{"compound": "rhombohedral Mn3WO6", "space_group": "R-3", "method": "r²SCAN+U", "energy lowering from the most stable collinear to a non-collinear spin structure [meV per magnetic atom]": 0.8, "energy gain of noncollinear order at fixed geometry [meV per magnetic atom]": 1.0, "noncoplanar energy gain ΔE vs. the lowest collinear or coplanar spin arrangement [meV per magnetic atom]": 0.0, "stabilization energy of the most stable spin configuration found, collinear or not, relative to the trial's own configuration [meV per magnetic atom]": 1.5, "∠(Si, Sj) for the closest spins that are neither parallel nor antiparallel [degrees]": 120, "net magnetic moment per magnetic atom with unconstrained spin directions [μB]": 0.00}
{"compound": "Mn3GaN", "space_group": "Pm-3m", "method": "r2SCAN", "energy lowering from the most stable collinear to a non-collinear spin structure [meV per magnetic atom]": 44.2, "energy gain of noncollinear order at fixed geometry [meV per magnetic atom]": 56.1, "noncoplanar energy gain ΔE vs. the lowest collinear or coplanar spin arrangement [meV per magnetic atom]": 0.0, "stabilization energy of the most stable spin configuration found, collinear or not, relative to the trial's own configuration [meV per magnetic atom]": 72.9, "∠(Si, Sj) for the closest spins that are neither parallel nor antiparallel [degrees]": 120, "net magnetic moment per magnetic atom with unconstrained spin directions [μB]": 0.00}